Computed values

Calculations on [Ru(C3H2O4)3]3− in water (octahedral, doublet, ligand bound by 6 carboxyl O; ligand, in any protonation state: malonate) with ωB97M-V/SMD//B3LYP-D4 with no outer waters yield an IAO partial charge of Ru of 1.31 e, a mean intrinsic atomic orbital charge per malonate ligand of -1.44 e and a Ru spin population of 0.91.

With HSE, we obtain for Ga on Hf's site next to N on O's site in HfZrO4 (space group Pc) (an ordered alloy, in its lowest form at each charge) (remark: the supercell may bias an open shell's anisotropy; not checked against measurements) a formation energy shift per percent of tensile biaxial (001) strain, q = +1, at EF = EV of -38 meV/% and a formation energy change per unit tensile strain under [100] uniaxial stress, q = +1, EF at the valence band maximum of -10 meV/%.

Calculations on an antiparallel bilayer of CdCl2 on GaSe with its upper layer shifted 5/6 of the cell's long diagonal from AbbA AcB stacking (bottom-to-top lettering, capital letters mark anions, one common strained lattice for all layers, AbbA BaC registry at 1/3) with r2SCAN+rVV10 (remark: not checked against measurements) yield an energy with respect to the AbbA BaC stacking configuration of 39.67 meV per unit cell, an interlayer separation measured between the facing planes of atoms of 3.544 Å and an electrostatic potential offset between vacuum plateaus (top minus bottom) of 29.2 mV.

With rev-vdW-DF2, we obtain for H in place of one Si atom 5.0 Å below the Ni/Si-terminated NiSi(010) surface (axes b < a < c, H sits at the side of the vacancy, whose formation is included) a perpendicular height of hydrogen measured from the outermost atoms of the clean surface of -5.06 Å, a deviation of the hydrogen atom from the regular lattice position of 0.94 Å, a r(H–nearest Ni) of 1.66 Å, a QTAIM charge of H of -0.20 e and a max. host atom displacement of 0.17 Å.

Calculations on the reaction Y* + 3 F* + CO(g) → Y vacancy + YF3(CO)(g) at a top Y atom (originally bonded to 3 O and 3 F) on fluorinated bixbyite Y2O3(111), F areal density 3.1 × 10¹⁴ cm⁻² (lateral cell area of 1.94 nm²) with r2SCAN+rVV10 (remark: not checked against measurements) yield an overall ΔE per removed atom of 8.20 eV.

With r2SCAN on r2SCAN+rVV10 geometries, we obtain for a C atom (bonded to 3 H and N) of intact adsorbed HNEtMe on bare Mo(110) slab (adsorbed at an areal density of 0.89/nm²) a Q_Bader of C (ground state) of 0.31 e, a net Bader charge of the core-ionized carbon atom, core-hole charge included of -0.82 e and an increase in the adsorbate's Bader electron population with the core hole (an overestimate of the charge transfer) of 0.40.

Calculations on a Zn atom (bonded to 4 O; 3.01 Å from the defect) at an O vacancy holding one H (charge -1; as H on metal; the missing O was bonded to 1 In, 1 Ga and 1 Zn; nearest metals Zn at 2.2 Å, Ga at 2.2 Å, In at 2.5 Å, Ga at 2.8 Å and Zn at 3.1 Å) in In-Ga-Zn oxide (amorphous, 1:4:1 metal atomic ratio) with LAK on r2SCAN geometries (remark: such values missed their lab check; a learned potential made the glass; it may ionize in a larger cell; metals trap two of the electrons, and in HSE06 such forms are almost never as stable as charge +1) yield a ⁶⁷Zn quadrupole coupling constant (C_Q) of 10.5 MHz.

With collision-limit rate theory on r2SCAN-D4//ωB97X-D3(BJ), we obtain for YCl3 + H2O2 → Y(OOH)Cl2 + HCl (gas-phase protonolysis) (remark: the same calculation in ωB97M-V missed its lab check on rates; no saddle was found, and the real rate may be far lower) an upper bound on log10(k∞/cm³ molecule⁻¹ s⁻¹) at 100 °C of -9.8, an upper bound on log10(k∞/cm³ molecule⁻¹ s⁻¹) at 200 °C of -9.8, an upper bound on log10(k∞/cm³ molecule⁻¹ s⁻¹) at 300 °C of -9.8 and an upper bound on log10(k∞/cm³ molecule⁻¹ s⁻¹) at 400 °C of -9.7.

With PBEsol at r2SCAN's lattice, we obtain for the In_Sn-N_O complex in rutile SnO2 (space group P42/mnm) (charge +3, C1 symmetry, local vibrational mode: the 2nd highest of 2 found about its light atoms, an asymmetric O-N-O stretch) (remark: its lab check passed, but had no case like this) a harm. freq. of 882 cm⁻¹.

With G0W0@ωB97X-D3(BJ)//ωB97X-D3(BJ), we obtain for gaseous Zr(NMe2)2(OH) (name: bis(dimethylamido)(hydroxo)zirconium) (remark: not checked against measurements) a binding energy of occupied level 1, counted from the highest, with levels of like energy grouped of 5.7 eV, a binding energy of occupied level 2, counted from the highest, with levels of like energy grouped of 8.2 eV, a binding energy of occupied level 3, counted from the highest, with levels of like energy grouped of 8.5 eV, a binding energy of occupied level 4, counted from the highest, with levels of like energy grouped of 10.6 eV, a binding energy of occupied level 5, counted from the highest, with levels of like energy grouped of 10.6 eV and a binding energy of occupied level 6, counted from the highest, with levels of like energy grouped of 11.1 eV.

With ωB97M-V/C-PCM//B3LYP-D4 with no outer waters and a literature proton hydration energy, we obtain for the one-electron reduction of aqueous [Ce(C10H12N2O8)(H2O)2] to [Ce(C10H12N2O8)(H2O)2]⁻ (ligand, in any protonation state: ethylenediaminetetraacetate) (remark: the same calculation in ωB97M-V/SMD missed its lab check) an E⁰ vs. standard hydrogen electrode of 1.21 V.

With binary-encounter-Bethe (BEB) theory on G0W0 levels//ωB97X-D3(BJ), we obtain for gaseous SnMe(vinyl) (name: methyl(vinyl)tin) (remark: not checked against measurements) an electron energy E_max at peak ionization cross section of 62 eV.